DFT results

With optB86b-vdW, we obtain for the (110) surface of rock-salt ZrN [Fm-3m] (9.7 Å film) a workfunction of 3.05 eV. When ZrN (Fm-3m) is measured, the work function is 3.9 eV.
With LDA, we obtain for the (11-20) Au<sub>3</sub>Cu surface [R-3m, rhombohedral] (8.5 Å slab) a workfunction of 4.98 eV.
With optB88-vdW, we obtain for a (100) film of Sc3SiN (about 9 Å thick (on the ordered crystal's own axes), with Ga for the outermost Sc) a workfunction of 4.12 eV.
Calculations on the (10-10) Mg<sub>2</sub>MnNi<sub>3</sub> surface [P6<sub>3</sub>/mmc, hexagonal] (12.7 Å slab) with HSE06 (remark: doubtful) yield a workfunction of 3.83 eV.
Calculations on the (001) ScAu<sub>2</sub>Si surface [Cmcm, orthorhombic] (6.9 Å slab) with HSE06 yield a workfunction of 4.84 eV.
With LDA, we obtain for the (001) Ti<sub>2</sub>MoC<sub>3</sub> surface [Pnma, orthorhombic] (13.7 Å slab) a workfunction of 4.45 eV.
Calculations on the (11-20) BaCa<sub>2</sub>Mg<sub>2</sub>In<sub>2</sub> surface [R-3m, rhombohedral] (7.6 Å slab) with r²SCAN yield a workfunction of 3.25 eV.
With r²SCAN+SOC, we obtain for the (0001) In<sub>2</sub>Te surface [P-3m1, trigonal] (11.0 Å slab) (remark: doubtful) a workfunction of 3.55 eV.